Computed values

## wurtzite GaN with P on 4.17% of the anion sites, stress-free, Ga48P2N46 cell
HSE results
remark: the same calculation in r2SCAN+rVV10 missed its lab check
electronic dielectric constant in the basal plane: 5.30
ion-clamped dielectric constant parallel to c: 5.50

## wz-GaN with a cation-site In concentration of 8.33%, (0001) growth plane, +3% biaxial strain, disorder represented by a single quasi-random Ga₄₄In₄N₄₈ supercell
r²SCAN+rVV10 results
remark: this method missed its lab check
electronic dielectric constant in the basal plane: 5.86
ion-clamped dielectric constant parallel to c: 5.80